[optB88-vdW] LaCuAs2 (lanthanum copper arsenide) in R-3m: density of states within about 0.2 eV of the Fermi level = 0.493 states/eV per atom
[AK13] Ga3Al2As4Sb in Cm: calculated band gap = 1.58 eV
[r²SCAN+D3(BJ)-ATM] LaZnHfAs3 in P21/m: density of states within about 0.4 eV of the Fermi level = 0.113 states/eV per atom
[LDA] Ruddlesden–Popper cesium tetrachlorocadmate in I4/mmm: calculated smallest direct gap = 3.708 eV
[GFN1-xTB (tight binding)] SnGe6C in P3m1: volume = 22.3 Å³ per atom
[PBEsol] Cu2CdPbS2Se2 in C2, +3.6% shear strain between [010] and [100]: calculated band gap = 0.00 eV
[PET-OMAD-S (machine-learned potential)] beta1-trinickel silicide, -1% uniaxial strain along [110]: energy relative to the unstrained cell = 1.016 meV/atom, uniaxial stress, positive in tension = -3.181 GPa
[rev-vdW-DF2] intermetallic Ba2SrCa in Cmm2 (remark: doubtful): mean Fermi velocity = 2.217 10⁵ m/s
[PET-MAD-S 1.6+D3(BJ) (machine-learned potential)] GeAsSe in Pnna (remark: without LO-TO splitting): top optical phonon = 313 cm⁻¹
[HSE06] CaGa2As2O7 in R32: energy of formation = -1.89 eV per atom
[OFR2] ZrSn3Te5Se3 in P1 (remark: doubtful: it includes the strain energy of another functional's geometry): energy of formation = -0.38 eV per atom
[PBEsol] intermetallic Nb3Mo5 in P4mm: bulk modulus = 242 GPa